DFT results

| compound | space group | case | theory | remark | result | experiment |
|---|---|---|---|---|---|---|
| monoclinic Ba6AgO2 | #15 | (11-1)-oriented surface | r2SCAN meta-GGA | perhaps lowered by a distortion | surface energy σ 0.3 J/m2 | - |
| orthorhombic YZr2Sn | #63 | - | r2SCAN meta-GGA | - | heat of formation -0.5 eV/atom | - |
| rock-salt aluminum nitride | - | - | r2SCAN meta-GGA | - | maximum directional lattice thermal conductivity at 300 K from the Boltzmann transport equation with r2SCAN 75.34 W/mK | - |
| orthorhombic CsDyBeTe3 | #63 | - | r2SCAN+rVV10 | - | heat of formation -1.2 eV/atom | - |
| cubic GaMo4Te4Se4 | #216 | (511)-oriented surface | r2SCAN meta-GGA | - | surface energy σ 0.5 J/m2 | - |
| BaAgTeF | P4/nmm | - | phonons at Γ and the response to a field (r2SCAN+rVV10) | - | static dielectric constant ε_s (AMSET input) 12.5; effective PO phonon energy ħω_PO 24 meV | - |
| orthorhombic distrontium germanide | #62 | - | G0W0@r2SCAN | - | theoretical lowest direct QP bandgap (G0W0, before subtracting the exciton binding energy) 0.92 eV | - |
| cubic ScZr3N | #221 | - | r2SCAN meta-GGA | - | heat of formation -0.8 eV/atom | - |
| tetragonal Mg4Pt2GaGe | #123 | - | r2SCAN meta-GGA | - | magnetic moment 0.0 μ_B/atom | - |
| tetragonal vanadium antimonate (VSbO4) | #141 | - | r2SCAN+rVV10 | - | magnetic moment 0.0 μ_B/atom | - |
| orthorhombic V4W3Al | #47 | - | DFT (PBEsol) | - | bulk modulus 232 GPa | - |
| rhombohedral Y5Ti3N8 | #166 | - | r2SCAN meta-GGA | - | V/N 12 Å³/atom | - |
| orthorhombic Nb8Ru | #69 | - | r2SCAN+rVV10 | - | hyperbolic bandwidth 0.00 eV; CIE 1976 a,b chroma 4; color coordinate L* 85; colour coordinate a* -2; CIELAB b* 4; lowest plasma energy ħω_p over all polarisations 5.74 eV | - |
| monoclinic strontium tellurite (SrTeO3) | #14 | - | r2SCAN meta-GGA | - | density 5.09 g/cm3; energy relative to the most stable decomposition products -11 meV/atom; cohesive energy (E_coh) 4.62 eV/atom | SrTeO3 (phase not stated): density 4.82 g/cm³ |
| tetragonal BeZnGe2As4 | #82 | - | HSE06 hybrid DFT | - | theoretical minimum direct band gap 1.59 eV; theoretical band gap with SOC 1.19 eV | - |
| tetragonal CeCr2Si2C | #123 | (101)-oriented surface | r2SCAN meta-GGA | - | vacuum work function 4.3 eV | - |
| YAgTe2 | P-421m | temperature: 600, bands: hse06, doping: 19 | Boltzmann transport at a constant relaxation time (r2SCAN's bands fitted to HSE06's, with spin-orbit coupling) | - | thermoelectric power from the band structure alone for 10¹⁹ electrons/cm³ at 600 K -403 uV/K; electron conductivity effective mass at 600 K and a carrier concentration of 10¹⁹ cm⁻³ 0.60 m_0; n-type complexity factor N_v*K* at 600 K and n = 10¹⁹ cm⁻³ 2.7; maximum n-type power factor at 600 K (τ = 10 fs) 40.1 μW/(cm K²); (S²σ)_max for electron doping along the highest-PF axis (CRTA, τ = 10 fs, T = 600 K) 57.1 μW/(cm K²); n-type PF_best/PF_worst at 600 K and the optimal doping for the best axis 2.1 | - |
| trigonal ScCu6Si2 | #164 | - | r2SCAN meta-GGA | - | shear modulus of elasticity 47 GPa; elastic modulus 126 GPa | - |
| Th2CuC2 | I4/mmm | spin-orbit: if heavy | the bands' velocities (r2SCAN, with PBEsol's spin-orbit correction) | - | r2SCAN plasma frequency 3.48 eV | - |
| tetragonal ordered BaZr0.25Ti0.75O3 | #107 | - | MPB, on r2SCAN with the gap of HSE06 | - | minimum pitch between two waveguides at 633 nm 884 nm | - |
| rhombohedral ordered Mg0.5Cd0.5Te0.5Se0.5 | #160 | - | r2SCAN meta-GGA | - | V/N 31 Å³/atom | - |
| Pt3Au2 | R-3m | (0001) surface | r2SCAN meta-GGA | - | surface energy σ 1.2 J/m2 | - |
| orthorhombic Er2Cu2Pb | #65 | - | r2SCAN meta-GGA | 4f moments left out | magnetic moment 0.0 μ_B/atom | - |
| La3Ti2N6 | I4/mmm | - | r2SCAN meta-GGA | - | shear modulus of elasticity 78 GPa; elastic modulus 201 GPa | - |